Simulation summary

Crystal & Space group & Method & Result \\
\hline
K3AmSb2O6 & P-3m1 & r2SCAN shifted to the HSE06 gap & static refractive index n(0) 1.84; high-frequency dielectric constant ε_∞ 3.37; n at 589 nm 1.89; long-wavelength birefringence 0.074; birefringence value (Δn) at λ = 589 nm 0.096; Abbe coefficient 15 \\
KCm2NbO6 & C2/m & r2SCAN shifted to the HSE06 gap & static refractive index n(0) 2.02; high-frequency dielectric constant ε_∞ 4.09; n at 589 nm 2.06; long-wavelength birefringence 0.015; birefringence value (Δn) at λ = 589 nm 0.018; Abbe coefficient 35 \\
Hg2CdGeF6 & C2/m & r2SCAN+rVV10 shifted to the HSE06 gap & static refractive index n(0) 1.92; high-frequency dielectric constant ε_∞ 3.67; n at 589 nm 2.00; long-wavelength birefringence 0.221; birefringence value (Δn) at λ = 589 nm 0.285; Abbe coefficient 14 \\
SrNb6O16 & Amm2 & r2SCAN shifted to the HSE06 gap & static refractive index n(0) 2.29; high-frequency dielectric constant ε_∞ 5.22; n at 589 nm 2.38; long-wavelength birefringence 0.277; birefringence value (Δn) at λ = 589 nm 0.338; Abbe coefficient 18 \\
SrAuScTe3 & P21/m & r2SCAN+rVV10 shifted to the HSE06 gap & static refractive index n(0) 3.19; high-frequency dielectric constant ε_∞ 10.2; n at 589 nm 3.90; long-wavelength birefringence 0.183; birefringence value (Δn) at λ = 589 nm 0.278; absorption threshold for vertical transitions at α = 1 μm⁻¹ 0.88 eV \\
Ca2Ru3O8 & C2/m & r2SCAN shifted to the HSE06 gap & static refractive index n(0) 2.54; high-frequency dielectric constant ε_∞ 6.46; n at 589 nm 4.18; long-wavelength birefringence 0.607; birefringence value (Δn) at λ = 589 nm 3.691; absorption threshold for vertical transitions at α = 1 μm⁻¹ 1.86 eV \\
CsCdScSe3 & P21/m & r2SCAN+rVV10 shifted to the HSE06 gap & static refractive index n(0) 2.37; high-frequency dielectric constant ε_∞ 5.61; n at 589 nm 2.56; long-wavelength birefringence 0.183; birefringence value (Δn) at λ = 589 nm 0.289; absorption threshold for vertical transitions at α = 1 μm⁻¹ 2.93 eV \\
Na6PuO6 & R-3 & r2SCAN shifted to the HSE06 gap & static refractive index n(0) 1.79; high-frequency dielectric constant ε_∞ 3.20; n at 589 nm 1.84; long-wavelength birefringence 0.002; birefringence value (Δn) at λ = 589 nm 0.007; Abbe coefficient 18 \\
PbScO(AsO4) & C2/c & r2SCAN shifted to the HSE06 gap & static refractive index n(0) 1.99; high-frequency dielectric constant ε_∞ 3.96; n at 589 nm 2.04; long-wavelength birefringence 0.067; birefringence value (Δn) at λ = 589 nm 0.072; Abbe coefficient 31 \\
SrMoSiO5 & C2/c & r2SCAN+U shifted to the HSE06 gap & static refractive index n(0) 2.45; high-frequency dielectric constant ε_∞ 5.99; long-wavelength birefringence 1.367; birefringence value (Δn) at λ = 589 nm 1.271; absorption threshold for vertical transitions at α = 1 μm⁻¹ 1.30 eV; calculated excess of the optical onset over the energy gap 0.02 eV \\
PdAlPaO6 & P312 & r2SCAN shifted to the HSE06 gap & static refractive index n(0) 2.35; high-frequency dielectric constant ε_∞ 5.51; n at 589 nm 2.46; long-wavelength birefringence 0.055; birefringence value (Δn) at λ = 589 nm 0.068; Abbe coefficient 15 \\
Rb3Mg2Cl7 & I4/mmm & r2SCAN+rVV10 shifted to the HSE06 gap & static refractive index n(0) 1.65; high-frequency dielectric constant ε_∞ 2.72; n at 589 nm 1.67; long-wavelength birefringence 0.001; birefringence value (Δn) at λ = 589 nm 0.001; Abbe coefficient 52 \\